SrTiO₃ in the perovskite structure with 1 La and 1 Al substituting for Sr and Ti, respectively, per 4 f.u. (lowest arrangement found, (001) film clamped to the lattice of LaNiO3, space group P2, pseudocubic axes a ≤ b) was studied in PBEsol on r2SCAN+rVV10 geometries (remark: not checked against measurements; for one orientation of the dopants), where its mean Born effective charge of Ti along a equals 6.40 e, its mean Born effective charge of Ti along b equals 6.71 e, its mean Born effective charge of Ti along c equals 6.22 e, its mean Born effective charge of Al along a equals 3.91 e, its mean Born effective charge of Al along b equals 3.84 e and its mean Born effective charge of Al along c equals 3.95 e.
Within scalar-relativistic r2SCAN, a free pair of neutral vanadium and chromium atoms (lowest electronic state found, the interaction energy over the bare nuclei's repulsion) (remark: not checked against measurements; r2SCAN's free V atom has a configuration that isn't the lowest in CCSD(T)) is found to have a screening function (1.4 Å apart) of 0.000290, a screening function (1.5 Å apart) of 4.46e-05, a screening function (1.6 Å apart) of -0.000126 and a screening function (1.8 Å apart) of -0.000238.